Simulation summary

Calculations on the SrNb₂O₆(011)/ZrS₂(0001) heterojunction with r²SCAN+rVV10 with HSE06 band edges yield a VBM of the film relative to the substrate of 0.149 eV and a CBM of the film relative to the substrate of 2.99 eV. Calculations on the Si₂N₂O(110)/Sr₃SiO(010) heterojunction with r²SCAN+rVV10 with HSE06 band edges yield a VBM of the film relative to the substrate of -2.57 eV and a CBM of the film relative to the substrate of 3.39 eV. Calculations on the NaErS₂(0001)/Ca₂Ge(100) heterojunction, lattice match 2 with r²SCAN+rVV10 with HSE06 band edges (remark: 4f levels left out) yield a VBM of the film relative to the substrate of -3.11 eV and a CBM of the film relative to the substrate of -0.670 eV. Calculations on P63/mmc GaS(0001) on Fm-3m GeTe(100) with r²SCAN+rVV10 with HSE06 band edges yield a VBM of the film relative to the substrate of -1.74 eV and a CBM of the film relative to the substrate of 0.261 eV. Calculations on the K₂PtCl₄(001)/ZnCO₃(10-14) heterojunction with r²SCAN+rVV10 with HSE06 band edges yield a VBM of the film relative to the substrate of 3.29 eV and a CBM of the film relative to the substrate of 0.523 eV. Calculations on the Si₃Ge(112) [diamond structure (110)]/cubic La₂O₃(110) heterojunction with r²SCAN+rVV10 with HSE06 band edges yield a VBM of the film relative to the substrate of 3.14 eV and a CBM of the film relative to the substrate of -0.943 eV. Calculations on the LiNbO₂(0001)/Ba₂HfS₄(001) heterojunction with r²SCAN+rVV10 with HSE06 band edges yield a VBM of the film relative to the substrate of 1.99 eV and a CBM of the film relative to the substrate of 2.73 eV. Calculations on the Sr₂ZnN₂(001)/MgTi₂O₅(001) heterojunction with r²SCAN+rVV10 with HSE06 band edges yield a VBM of the film relative to the substrate of 3.23 eV and a CBM of the film relative to the substrate of 0.396 eV. Calculations on the MgS(100)/t-ZrO₂(001) heterojunction with r²SCAN+rVV10 with HSE06 band edges yield a VBM of the film relative to the substrate of 2.11 eV and a CBM of the film relative to the substrate of 0.256 eV. With r²SCAN+rVV10 with HSE06 band edges, we obtain for the Pb₂ZrTiO₆(110) [perovskite (100)]/t-ZrO₂(001) heterojunction a VBM of the film relative to the substrate of 1.56 eV. Calculations on the Sr₂In₂O₅(100)/cubic GeTe(100) heterojunction with r²SCAN+rVV10 with HSE06 band edges yield a VBM of the film relative to the substrate of -2.26 eV and a CBM of the film relative to the substrate of -0.246 eV. With r²SCAN+rVV10 with HSE06 band edges, we obtain for the LaAsTe(001)/CaS(100) heterojunction a VBM of the film relative to the substrate of 2.05 eV and a CBM of the film relative to the substrate of -0.893 eV. With r²SCAN+rVV10 with HSE06 band edges, we obtain for the YF₃(111)/As₂Te₃(001) heterojunction a VBM of the film relative to the substrate of -5.12 eV and a CBM of the film relative to the substrate of 4.52 eV. Calculations on the BP(110)/ZnSiO₃(110) heterojunction with r²SCAN+rVV10 with HSE06 band edges yield a VBM of the film relative to the substrate of 2.49 eV and a CBM of the film relative to the substrate of -1.11 eV. With r²SCAN+rVV10 with HSE06 band edges, we obtain for the YScO₃(100)/CeO₂(110) heterojunction a VBM of the film relative to the substrate of -0.654 eV and a CBM of the film relative to the substrate of 2.17 eV. Calculations on the GaP(110)/rhombohedral LaAlO₃(10-14) heterojunction with r²SCAN+rVV10 with HSE06 band edges yield a VBM of the film relative to the substrate of 3.46 eV and a CBM of the film relative to the substrate of 0.429 eV. With r²SCAN+rVV10 with HSE06 band edges, we obtain for Ima2 Ba2In2O5(100) on F-43m CdSe(100) a VBM of the film relative to the substrate of 0.723 eV and a CBM of the film relative to the substrate of 1.51 eV. With r²SCAN+rVV10 with HSE06 band edges, we obtain for the hexagonal MoTe₂(0001)/BaBiO₃(001) heterojunction a VBM of the film relative to the substrate of -0.693 eV and a CBM of the film relative to the substrate of -0.0725 eV. Calculations on the CaAl₄O₇(100)/BaAl₂O₄(10-10) heterojunction, lattice match 2 with r²SCAN+rVV10 with HSE06 band edges yield a VBM of the film relative to the substrate of 0.562 eV and a CBM of the film relative to the substrate of 0.807 eV. Calculations on the AgCd₂GaS₄(110)/WS₂(0001) heterojunction with r²SCAN+rVV10 with HSE06 band edges yield a VBM of the film relative to the substrate of -0.911 eV and a CBM of the film relative to the substrate of -0.189 eV. Calculations on the PdS(101)/AgI(110) heterojunction with r²SCAN+rVV10 with HSE06 band edges yield a VBM of the film relative to the substrate of -0.351 eV and a CBM of the film relative to the substrate of -1.75 eV. Calculations on Fm-3m PbSe(100) on Fm-3m CaO(100), fit 2 with r²SCAN+rVV10 with HSE06 band edges yield a VBM of the film relative to the substrate of 1.68 eV and a CBM of the film relative to the substrate of -3.32 eV. With r²SCAN+rVV10 with HSE06 band edges, we obtain for I41/a ZrGeO4(112) on P63/mmc MoTe2(0001) a VBM of the film relative to the substrate of -3.36 eV and a CBM of the film relative to the substrate of 1.26 eV. Calculations on the Ca₂ZnN₂(001)/hexagonal CdSe(10-10) heterojunction with r²SCAN+rVV10 with HSE06 band edges yield a VBM of the film relative to the substrate of 0.916 eV and a CBM of the film relative to the substrate of 1.06 eV. Calculations on Cm ScAl3N4(010) [wurtzite (11-20)] on I-42d CaGeN2(100) with r²SCAN+rVV10 with HSE06 band edges yield a VBM of the film relative to the substrate of -0.733 eV and a CBM of the film relative to the substrate of 0.297 eV. Calculations on the tetragonal PbTiO₃(100)/hexagonal ZnS(10-10) heterojunction with r²SCAN+rVV10 with HSE06 band edges yield a VBM of the film relative to the substrate of -0.457 eV and a CBM of the film relative to the substrate of -1.04 eV. With r²SCAN+rVV10 with HSE06 band edges, we obtain for the Sb₂Se₃(100)/AlGaAs₂(100) [zincblende (110)] heterojunction a VBM of the film relative to the substrate of -0.752 eV and a CBM of the film relative to the substrate of -1.16 eV. Calculations on the Pr₂O₂S(0001)/CuInSe₂(101) heterojunction with r²SCAN+rVV10 with HSE06 band edges (remark: 4f levels left out) yield a VBM of the film relative to the substrate of -0.883 eV and a CBM of the film relative to the substrate of 2.25 eV. Calculations on Fddd RuGa2(001) on Pnma BaCl2(001) with r²SCAN+rVV10 with HSE06 band edges yield a VBM of the film relative to the substrate of 3.83 eV and a CBM of the film relative to the substrate of -1.83 eV. Calculations on the MgS(100)/hexagonal CdS(10-10) heterojunction with r²SCAN+rVV10 with HSE06 band edges yield a VBM of the film relative to the substrate of -0.160 eV and a CBM of the film relative to the substrate of 1.48 eV. Calculations on the BaZrN₂(001)/Na₃OCl(100) heterojunction with r²SCAN+rVV10 with HSE06 band edges yield a VBM of the film relative to the substrate of 2.35 eV and a CBM of the film relative to the substrate of 0.674 eV. With r²SCAN+rVV10 with HSE06 band edges, we obtain for the Rb₂S(111)/ZnAl₂O₄(111) heterojunction a VBM of the film relative to the substrate of 0.990 eV and a CBM of the film relative to the substrate of -2.09 eV.